Calculated properties

- Ru(0001), with a quarter layer of O in hcp hollows (2×2), reaction Hf(MeCp)2Me(OMe) → Hf(MeCp)2Me* + OMe* (Hf(MeCp)2Me(OMe) = methoxo(methyl)bis(methylcyclopentadienyl)hafnium), 1.01 nm² cell: r2SCAN+rVV10 (remark: crowded by its periodic images) Bader charge of the reacting Ru atom at the transition state 0.41 e, Bader charge of the reacting Hf atom at the transition state 2.25 e
- disordered RuO2/Ru(0001) with 3.8 OH nm⁻², a stand-in for ruthenium's native oxide, reaction Ru(EtCp)2 → C14H17Ru* + H* (by C-H scission, and then H2O leaves to the gas; Ru(EtCp)2 = bis(ethylcyclopentadienyl)ruthenium) at a full inhibitor layer of pyridine (bound by pyridine → pyridine*; 1.9 per nm²), less one molecule per cell,, 1.57 nm² of surface per supercell: r2SCAN+rVV10 (remark: an unconfirmed saddle; one patch of a glass that a learned potential made) Bader charge of the reacting Ru atom at the transition state 1.38 e, Bader charge of the reacting O atom at the transition state -1.09 e, Bader charge of the reacting C atom at the transition state -0.40 e, Bader charge of the reacting H atom at the transition state 0.41 e
- amorphous WO3 with 4.1 OH per nm² (a model of tungsten's native oxide), carrying the product of Ru(PhEt)(Et-chd) → Ru(PhEt)* + Et-chd, reaction Ru(PhEt)* + H2 → Ru(H2)* + PhEt, 1.46 nm² of surface per supercell: r2SCAN+rVV10 (remark: one patch of a glass that a learned potential made; the precursor's own reaction is doubtful; the saddle covers only an earlier part of the step) Bader charge of the reacting Ru atom at the transition state 1.01 e
- AlN(0001), with NH2 on three in four of the top Al atoms and NH3 on the rest, carrying the product of N-H* + Ru(acac)2(CO)2 → N-Ru(acac)(CO)2* + Hacac, reaction Ru(acac)(CO)2* + H2 → RuH(CO)2* + Hacac, 1.00 nm² of surface per supercell: r2SCAN+rVV10 (remark: the polar slab has an unscreened field; the precursor's own reaction is doubtful) Bader charge of the reacting Ru atom at the transition state 1.15 e